Crystal, System, Functional, Remark, H–In bond distance in the final state (FS) for the shorter of the two new bonds [Å], Newly formed H-In bond length in the product (longer of two) [Å]
clean InN(0001)-2×2 with In adatoms, "reaction H2(g) → H* + H* (dissociative adsorption; H goes to the In adatom and H to the In rest atom) at an adatom and the nearest rest atom (bare In and bare In), 1.30 nm² cell", r2SCAN+rVV10, the path was followed in a higher electronic state, 1.74, 2.05